Relaxed structures from a DFT study of interstitial H near the interface of amorphous HfO2 on amorphous SiO2

They can include metastable forms and reference structures, such as a clean host or a free molecule. Learned potentials proposed many of the starting structures, and made any amorphous part.

A periodic cell (HHf40O150Si35, net moment 1 μB), relaxed in HSE06:
226
Lattice="11 0 0 0 11 0 0 0 24.3671" pbc="T T T"
O 7.035 3.625 0.118
Si 8.047 2.343 0.212
Hf 8.006 7.368 0.167
Hf 3.254 10.758 0.295
O 0.833 8.615 0.542
O 1.136 3.29 0.562
O 7.111 1.19 0.941
Hf 4.325 7.597 0.927
O 9.345 2.801 1.101
Hf 10.58 4.668 1.141
O 8.694 5.738 1.341
O 6.239 8.073 1.274
Hf 10.802 10.215 1.268
O 1.505 0.274 1.39
O 9.025 8.677 1.49
Hf 7.348 10.089 1.574
O 3.943 0.876 1.91
O 3.459 9.306 1.859
O 9.187 0.175 2.066
Hf 2.255 2.205 2.115
O 0.491 6.011 2.335
O 4.272 3.304 2.416
O 3.363 6.723 2.459
Hf 5.703 1.901 2.657
O 5.855 10.792 2.902
O 7.44 2.92 2.961
Hf 7.816 4.921 3.027
O 0.198 9.108 3.028
O 0.333 1.873 3.165
Hf 9.317 1.921 3.186
O 1.94 3.948 3.153
O 9.795 4.162 3.232
Hf 1.617 7.626 3.269
O 5.897 5.471 3.414
O 7.652 9.284 3.443
Hf 3.811 4.966 3.526
Hf 3.666 10.493 3.517
Hf 9.372 8.316 3.6
O 2.574 1.127 3.989
O 8.236 6.656 4.054
Hf 0.354 5.026 4.316
O 2.762 8.809 4.417
O 8.29 0.604 4.474
O 5.479 1.676 4.624
O 2.152 6.066 4.639
O 10.893 7.102 4.6
Hf 6.655 10.254 4.914
Hf 1.094 1.917 5.16
O 4.661 10.248 5.189
O 9.956 2.349 5.291
O 3.948 3.953 5.289
O 7.508 4.443 5.279
Hf 6.521 6.342 5.34
O 6.149 8.299 5.39
O 4.497 6.371 5.523
O 9.35 8.97 5.568
O 1.306 3.867 5.678
O 0.298 0.186 5.93
O 10.126 5.225 6.056
Hf 4.117 8.434 6.105
Hf 9.2 0.395 6.265
Hf 4.526 2.26 6.287
Hf 8.851 3.67 6.486
Hf 2.809 5.218 6.521
Hf 9.9 7.224 6.487
O 2.545 1.747 6.638
O 7.34 10.649 6.792
O 7.922 6.671 6.914
O 2.79 9.746 7.073
O 8.282 1.883 7.184
O 4.902 0.615 7.448
O 0.499 8.066 7.383
O 3.203 7.023 7.49
Hf 0.888 10.072 7.478
O 5.913 2.934 7.642
O 3.425 3.82 7.942
O 1.23 5.481 7.915
O 5.024 8.866 7.879
O 0.121 2.898 8.061
O 9.946 10.591 8.105
O 5.631 5.801 8.287
Hf 6.703 0.999 8.357
O 8.765 4.29 8.445
Hf 1.988 2.3 8.554
O 1.721 0.283 8.827
Hf 3.821 10.521 8.82
Hf 7.65 6.092 8.855
Hf 1.754 7.218 8.919
O 9.72 6.607 9.007
Hf 10.799 4.563 9.115
Hf 5.083 3.983 9.258
Hf 4.794 7.49 9.277
O 3.678 1.635 9.507
O 3.058 8.689 9.541
O 8.374 1.464 9.657
O 6.877 7.716 9.694
O 5.836 10.628 9.681
O 0.533 8.899 9.826
O 3.373 6.124 10.01
Hf 9.525 10.867 10.023
O 6.032 2.355 10.16
O 6.84 4.775 10.216
O 1.429 3.526 10.281
O 0.825 6.077 10.438
H 1.192 9.334 10.385
Hf 7.965 3.147 10.642
O 9.901 3.781 10.844
O 9.034 9.056 10.814
Hf 10.249 7.456 10.899
Hf 6.958 9.413 10.907
O 10.805 0.9 11.057
O 4.019 3.817 11.086
O 4.995 8.423 11.192
O 3.72 10.729 11.315
Hf 4.259 1.764 11.444
Hf 2.499 5.089 11.52
Hf 0.275 2.614 11.834
O 8.869 6.425 11.881
O 7.665 10.965 11.988
Si 4.117 9.413 12.146
O 2.381 1.977 12.362
O 7.992 2.516 12.479
O 0.378 7.661 12.496
O 5.615 1.499 12.829
O 7.209 8.147 12.881
Si 7.195 1.185 12.954
O 0.925 4.364 12.988
O 2.915 8.755 13.001
O 3.363 5.917 13.107
Si 8.311 6.986 13.271
O 5.275 9.78 13.275
O 0.29 1.932 13.731
Si 1.815 1.464 13.828
O 1.915 10.889 13.966
Si 0.036 7.546 14.058
Si 6.149 8.661 14.051
O 7.607 5.852 14.164
O 9.426 7.746 14.167
Si 2.244 9.386 14.346
O 9.584 4.205 14.364
Si 4.269 6.074 14.419
O 5.283 7.357 14.363
O 7.59 0.831 14.479
Si 0.186 4.567 14.46
O 5.025 4.647 14.645
O 0.399 6.142 14.735
O 0.889 8.673 14.822
O 2.762 2.137 14.926
Si 8.319 4.808 15.185
O 7.066 9.335 15.199
O 3.291 9.336 15.571
Si 7.696 10.786 15.675
O 7.179 3.806 15.769
O 0.671 3.865 15.831
O 3.511 6.346 15.841
Si 5.567 3.907 15.988
O 4.923 2.445 16.26
O 9.212 10.821 16.27
Si 3.383 1.991 16.405
O 8.936 5.62 16.433
O 0.296 1.412 16.816
O 6.786 0.231 16.925
O 3.143 0.515 16.98
Si 0.88 2.919 17.116
Si 3.35 9.935 17.067
O 5.045 4.773 17.268
Si 4.294 6.217 17.258
Si 10.023 0.61 17.437
O 2.478 2.913 17.38
O 5.527 7.25 17.43
O 4.788 9.736 17.701
Si 8.943 5.718 18.032
O 2.373 9.112 18.051
Si 6.184 10.357 18.12
O 9.152 1.74 18.238
O 3.251 6.575 18.435
O 0.158 3.403 18.485
O 10.298 6.444 18.504
O 7.071 9.063 18.518
O 7.76 6.591 18.599
O 10.453 10.552 18.584
O 8.713 4.266 18.679
Si 6.516 7.549 18.67
Si 9.676 3.047 19.051
Si 2.632 7.917 19.125
O 6.035 0.298 19.402
O 1.245 7.531 19.771
Si 10.699 7.183 19.876
O 5.848 7.233 20.103
Si 9.941 10.172 20.074
O 9.902 8.565 20.174
O 3.59 8.433 20.341
O 8.476 10.766 20.381
Si 7.053 0.475 20.627
O 9.642 2.863 20.672
O 7.201 2.056 20.838
O 10.433 6.162 21.111
O 10.959 10.845 21.148
Si 4.694 7.576 21.172
Si 8.347 2.835 21.653
O 3.946 6.253 21.733
O 6.362 10.851 21.925
O 7.784 4.294 22.049
O 5.415 8.434 22.359
Si 0.43 0.293 22.617
O 0.981 1.833 22.614
O 0.992 7.543 22.561
O 5.191 4.192 22.725
Si 10.63 6.607 22.656
O 2.587 4.086 22.802
Si 3.869 5.119 22.907
Si 6.109 9.743 23.032
O 1.735 10.267 22.994
O 8.58 2.042 23.065
Si 6.677 4.59 23.206
O 9.388 7.47 23.164
Si 1.921 2.8 23.544
Si 1.618 8.641 23.52
O 6.755 6.118 23.638
O 10.801 5.38 23.697
O 10.412 10.934 23.788
O 3.192 8.571 23.855
O 7.463 9.386 23.865
O 3.018 1.812 24.214
O 5.157 10.377 24.175
O 3.921 5.902 24.312

A periodic cell (HHf40O150Si35, charge -1), relaxed in HSE06:
226
Lattice="11 0 0 0 11 0 0 0 24.3671" pbc="T T T"
O 7.005 3.705 0.044
Hf 8.023 7.362 0.139
Si 7.941 2.379 0.168
Hf 3.32 10.792 0.21
O 1.181 3.253 0.56
O 0.76 8.766 0.559
O 6.972 1.282 0.916
Hf 4.307 7.62 0.892
O 9.261 2.818 1.044
Hf 10.561 4.628 1.141
O 1.648 0.248 1.243
O 6.224 8.015 1.187
O 8.993 8.723 1.396
Hf 10.794 10.448 1.392
O 8.705 5.841 1.488
Hf 7.226 10.104 1.471
O 3.948 0.934 1.878
O 3.48 9.313 1.862
O 8.952 0.156 1.961
Hf 2.148 2.074 2.094
O 0.648 5.847 2.278
O 4.141 3.422 2.548
O 3.43 6.729 2.464
Hf 5.61 1.99 2.727
O 0.105 1.343 2.761
O 5.814 10.829 2.928
O 7.352 3.031 2.972
O 0.173 9.14 2.983
Hf 9.219 1.894 3.086
O 9.801 4.125 3.203
Hf 7.893 4.983 3.234
Hf 1.612 7.638 3.224
O 7.508 9.156 3.292
O 1.444 3.401 3.444
Hf 9.308 8.303 3.405
Hf 3.704 10.475 3.499
O 5.983 5.534 3.647
Hf 4.017 5.124 3.692
O 2.474 0.994 3.926
Hf 0.39 4.982 4.323
O 8.344 6.69 4.326
O 8.174 0.616 4.356
O 10.91 7.113 4.381
O 2.741 8.775 4.444
O 5.291 1.712 4.647
O 2.188 5.992 4.571
Hf 6.662 10.122 4.847
Hf 1.156 1.999 5.1
O 10.029 2.343 5.141
O 4.672 10.175 5.201
O 3.884 3.911 5.33
O 9.268 9.109 5.297
O 7.657 4.45 5.431
O 6.148 8.19 5.453
O 4.476 6.319 5.571
O 0.277 0.188 5.696
Hf 6.553 6.248 5.732
O 1.293 3.921 5.833
O 10.179 5.319 5.992
Hf 9.198 0.351 6.079
Hf 4.127 8.389 6.139
Hf 9.845 7.327 6.204
Hf 4.429 2.235 6.399
Hf 9.108 3.638 6.557
Hf 2.779 5.178 6.609
O 2.432 1.655 6.678
O 7.308 10.675 6.681
O 8.38 1.864 7.125
O 8.075 6.835 7.056
O 0.453 8.109 7.105
Hf 0.807 10.143 7.269
O 2.751 9.679 7.384
O 4.923 0.553 7.49
O 3.246 7.023 7.511
O 5.918 2.895 7.635
O 9.789 10.365 7.781
O 1.239 5.641 7.941
O 5.106 8.784 7.871
O 0.063 3.094 8.005
O 3.45 3.738 7.957
O 5.889 5.791 8.041
Hf 6.786 1.008 8.222
O 8.845 4.324 8.422
O 0.857 0.484 8.725
Hf 1.845 2.292 8.691
Hf 1.698 7.526 8.746
Hf 4.072 10.365 8.938
Hf 7.816 6.065 8.951
Hf 10.865 4.727 9.164
O 9.812 6.568 9.231
Hf 5.141 4.023 9.295
Hf 4.921 7.396 9.318
O 3.481 1.304 9.472
O 8.431 1.159 9.614
O 0.441 9.018 9.585
O 6.137 10.461 9.57
O 3.232 8.525 9.679
O 6.934 7.623 9.804
Hf 10.103 10.87 9.798
O 3.938 5.78 9.957
O 6.003 2.236 10.104
O 1.48 3.839 10.17
O 6.942 4.628 10.176
H 1.382 1.638 10.404
O 1.145 6.416 10.425
Hf 8.043 2.909 10.614
O 9.073 9.293 10.649
O 9.937 3.678 10.793
Hf 10.445 7.713 10.877
Hf 7.068 9.366 10.988
O 3.963 3.648 11.066
O 5.135 8.351 11.321
O 3.991 10.617 11.258
O 10.482 0.911 11.402
Hf 4.245 1.684 11.428
Hf 2.614 5.177 11.46
Hf 0.461 2.589 11.669
O 8.982 6.634 11.818
Si 4.208 9.348 12.231
O 7.324 10.89 12.18
O 2.446 1.758 12.466
O 7.837 2.457 12.462
O 0.399 7.786 12.569
O 1.118 4.36 12.789
O 5.453 1.566 12.964
O 3.529 6.021 13.039
O 7.302 8.171 12.974
O 2.856 8.916 12.992
Si 7.019 1.194 13.071
Si 8.425 6.986 13.268
O 5.24 9.703 13.463
O 0.44 2.339 13.828
Si 1.781 1.425 13.922
O 1.398 10.868 14.014
O 7.733 5.766 14.062
Si 0.107 7.383 14.098
Si 6.243 8.657 14.159
O 9.634 4.03 14.291
Si 0.287 4.241 14.311
O 9.506 7.651 14.273
Si 2.09 9.448 14.333
Si 4.353 6.086 14.412
O 0.424 5.892 14.535
O 5.441 7.313 14.512
O 7.498 0.915 14.592
O 5.04 4.623 14.628
O 1.004 8.433 14.94
O 2.812 1.855 15.055
Si 8.426 4.726 15.107
O 7.177 9.376 15.271
O 3.193 9.669 15.482
O 7.221 3.816 15.743
Si 7.799 10.834 15.726
O 0.744 3.853 15.849
O 3.508 6.341 15.792
Si 5.612 3.903 15.967
O 9.365 10.911 16.177
O 4.982 2.439 16.285
O 9.092 5.501 16.364
Si 3.456 1.964 16.527
O 0.427 1.414 16.899
Si 3.425 10.005 17.026
O 7.066 0.215 17.108
Si 0.961 2.955 17.15
O 5.066 4.787 17.232
Si 4.198 6.162 17.249
O 3.243 0.575 17.305
O 4.963 9.769 17.327
Si 10.097 0.646 17.433
O 2.564 2.989 17.404
O 5.303 7.283 17.593
Si 8.967 5.717 17.944
O 2.529 9.053 17.96
Si 6.227 10.302 18.114
O 9.219 1.799 18.186
O 7.652 6.518 18.292
O 3.063 6.421 18.378
O 0.221 3.44 18.519
O 10.231 6.549 18.495
O 6.999 8.978 18.627
O 10.408 10.564 18.601
O 8.775 4.317 18.709
Si 6.461 7.458 18.692
Si 9.725 3.079 19.047
Si 2.64 7.855 19.042
O 5.903 0.198 19.407
O 1.224 7.674 19.729
Si 10.693 7.244 19.871
Si 9.87 10.201 20.09
O 5.952 7.057 20.178
O 3.702 8.342 20.179
O 9.861 8.594 20.217
O 8.377 10.757 20.341
Si 6.951 0.461 20.6
O 9.61 2.827 20.656
O 7.134 2.045 20.753
O 10.51 6.186 21.089
Si 4.725 7.515 21.127
O 10.835 10.902 21.189
Si 8.28 2.812 21.592
O 3.884 6.263 21.697
O 7.738 4.287 21.946
O 6.284 10.888 21.941
O 5.363 8.451 22.302
Si 0.391 0.348 22.633
O 0.957 1.884 22.577
O 1.011 7.538 22.633
O 5.162 4.23 22.66
Si 10.655 6.597 22.656
O 2.557 4.117 22.781
Si 3.838 5.139 22.877
O 1.693 10.303 22.932
O 8.46 2.032 23.018
Si 6.119 9.709 22.997
Si 6.658 4.63 23.115
O 9.396 7.447 23.127
Si 1.944 2.798 23.504
O 6.779 6.157 23.523
Si 1.555 8.72 23.555
O 10.763 5.353 23.693
O 7.493 9.343 23.764
O 10.425 0.072 23.863
O 3.151 8.655 23.858
O 3.088 1.788 24.039
O 3.903 5.936 24.269
O 5.272 10.288 24.265

A periodic cell (Hf40O150Si35), relaxed in r2SCAN:
225
Lattice="11 0 0 0 11 0 0 0 24.3671" pbc="T T T"
O 7.036 3.632 0.147
Si 8.043 2.341 0.237
Hf 7.986 7.381 0.186
Hf 3.243 10.769 0.314
O 1.126 3.297 0.586
O 0.824 8.604 0.583
Hf 4.304 7.594 0.949
O 7.096 1.187 0.955
O 9.342 2.786 1.132
Hf 10.559 4.664 1.142
O 6.216 8.094 1.295
Hf 10.783 10.22 1.295
O 1.473 0.291 1.409
O 8.672 5.752 1.361
O 9.001 8.682 1.511
Hf 7.315 10.092 1.595
O 3.918 0.886 1.936
O 3.447 9.316 1.867
O 9.166 0.172 2.103
Hf 2.236 2.215 2.152
O 0.493 5.993 2.312
O 4.267 3.309 2.447
O 3.337 6.731 2.48
Hf 5.689 1.906 2.688
O 5.82 10.788 2.925
O 7.424 2.926 2.986
Hf 7.801 4.936 3.052
O 0.171 9.12 3.063
O 0.315 1.881 3.217
Hf 9.292 1.917 3.222
O 1.937 3.97 3.153
O 9.772 4.161 3.251
Hf 1.566 7.614 3.277
O 5.881 5.467 3.43
O 7.603 9.276 3.467
Hf 3.644 10.493 3.537
Hf 3.806 4.987 3.552
Hf 9.333 8.326 3.618
O 2.549 1.119 4.027
O 8.198 6.662 4.104
Hf 0.354 4.973 4.316
O 2.735 8.803 4.423
O 8.254 0.596 4.506
O 10.83 7.054 4.55
O 5.472 1.665 4.656
O 2.106 6.064 4.668
Hf 6.618 10.247 4.95
Hf 1.05 1.842 5.229
O 4.615 10.263 5.235
O 9.923 2.325 5.331
O 3.929 3.934 5.301
O 7.489 4.43 5.312
Hf 6.483 6.322 5.397
O 6.107 8.287 5.426
O 4.446 6.363 5.474
O 9.329 8.985 5.586
O 1.296 3.811 5.681
O 0.255 0.143 6.06
O 10.133 5.18 6.085
Hf 4.053 8.429 6.104
Hf 9.174 0.363 6.299
Hf 4.482 2.247 6.301
Hf 8.831 3.659 6.515
Hf 2.785 5.198 6.527
Hf 9.897 7.188 6.45
O 2.524 1.707 6.673
O 7.305 10.634 6.829
O 7.925 6.671 6.926
O 8.24 1.875 7.204
O 0.562 7.961 7.208
O 2.693 9.689 7.159
O 4.87 0.599 7.506
O 3.24 6.999 7.492
O 5.874 2.958 7.625
Hf 0.748 9.963 7.67
O 3.403 3.784 7.943
O 1.251 5.444 7.936
O 4.991 8.902 7.883
O 0.095 2.886 8.088
O 5.686 5.791 8.175
O 9.843 10.65 8.224
Hf 6.663 1.068 8.328
O 8.72 4.236 8.512
Hf 1.962 2.264 8.577
Hf 3.73 10.472 8.823
O 1.709 0.26 8.865
Hf 7.688 6.101 8.861
Hf 1.746 7.249 8.888
O 9.748 6.551 8.957
Hf 10.81 4.577 9.124
Hf 4.809 7.453 9.218
Hf 5.04 4.051 9.253
O 3.665 1.593 9.524
O 3.107 8.604 9.609
O 0.467 8.785 9.555
O 8.336 1.466 9.674
O 6.872 7.712 9.682
O 6.153 10.562 9.702
O 3.503 5.975 9.935
O 6.03 2.389 10.113
O 6.792 4.835 10.244
Hf 9.502 10.979 10.178
O 1.449 3.533 10.291
O 0.886 6.114 10.451
Hf 7.962 3.219 10.59
O 8.931 9.07 10.618
Hf 10.362 7.599 10.781
O 9.917 3.787 10.86
O 10.932 0.905 11.018
Hf 6.91 9.286 11.01
O 4.049 3.779 11.125
O 5.014 8.293 11.202
O 3.827 10.662 11.228
Hf 4.293 1.744 11.421
Hf 2.544 5.08 11.486
Hf 0.298 2.642 11.845
O 8.957 6.482 11.798
O 7.876 10.937 11.9
Si 4.142 9.347 12.098
O 2.426 1.933 12.345
O 8.056 2.505 12.417
O 0.364 7.843 12.461
O 5.715 1.389 12.735
Si 7.304 1.143 12.872
O 7.266 8.104 12.893
O 0.999 4.337 12.979
O 2.978 8.745 13.027
O 3.386 5.945 13.066
O 5.398 9.73 13.15
Si 8.403 6.948 13.218
O 0.318 1.895 13.716
Si 1.859 1.46 13.819
Si 0.073 7.599 14.019
O 2.014 10.896 14.013
O 7.672 5.81 14.098
Si 6.197 8.625 14.052
O 9.458 7.731 14.175
O 9.643 4.18 14.302
O 7.672 0.774 14.403
Si 0.236 4.586 14.433
Si 4.274 6.066 14.392
O 5.309 7.343 14.37
Si 2.312 9.38 14.371
O 5.035 4.639 14.611
O 0.459 6.167 14.634
O 0.946 8.678 14.841
O 2.774 2.206 14.905
Si 8.369 4.766 15.134
O 7.083 9.322 15.204
O 3.384 9.312 15.582
O 7.202 3.787 15.722
Si 7.718 10.785 15.655
O 0.698 3.914 15.827
O 3.484 6.33 15.799
Si 5.59 3.921 15.965
O 4.924 2.471 16.276
O 9.215 10.831 16.296
Si 3.375 2.018 16.392
O 9.019 5.539 16.393
O 0.28 1.457 16.813
O 6.766 0.263 16.863
O 3.091 0.524 16.91
Si 0.875 2.962 17.116
Si 3.358 9.953 17.07
O 5.101 4.84 17.228
Si 4.26 6.241 17.228
O 2.476 2.932 17.386
O 5.406 7.369 17.418
Si 10.021 0.643 17.455
O 4.761 9.853 17.792
Si 8.92 5.727 17.987
O 2.37 9.095 18.017
Si 6.199 10.431 18.113
O 9.139 1.774 18.251
O 3.192 6.534 18.407
O 7.675 6.609 18.384
O 0.135 3.46 18.474
O 10.239 6.489 18.5
O 7.063 9.11 18.496
Si 6.475 7.6 18.616
O 10.469 10.592 18.603
O 8.679 4.308 18.713
Si 9.661 3.09 19.064
Si 2.612 7.899 19.101
O 6.102 0.4 19.376
O 1.217 7.552 19.762
Si 10.668 7.207 19.877
O 5.873 7.24 20.075
Si 9.95 10.2 20.091
O 9.873 8.591 20.179
O 3.591 8.405 20.304
O 8.496 10.818 20.404
Si 7.072 0.529 20.643
O 9.655 2.901 20.687
O 7.209 2.11 20.877
O 10.406 6.18 21.108
Si 4.707 7.572 21.151
O 10.977 10.846 21.17
Si 8.369 2.876 21.686
O 3.967 6.248 21.73
O 6.357 10.871 21.911
O 7.808 4.335 22.095
O 5.413 8.452 22.333
O 0.956 1.84 22.648
O 0.971 7.547 22.58
Si 0.415 0.295 22.651
O 5.192 4.187 22.744
Si 10.605 6.609 22.662
O 2.577 4.091 22.808
Si 3.867 5.119 22.915
Si 6.098 9.761 23.023
O 1.721 10.269 23.035
O 8.597 2.059 23.087
Si 6.672 4.602 23.239
O 9.364 7.476 23.176
Si 1.911 2.808 23.567
Si 1.606 8.634 23.553
O 10.769 5.365 23.688
O 6.719 6.135 23.669
O 10.38 10.921 23.807
O 3.186 8.557 23.864
O 7.443 9.4 23.874
O 3.015 1.819 24.226
O 5.134 10.4 24.158
O 3.904 5.9 24.323
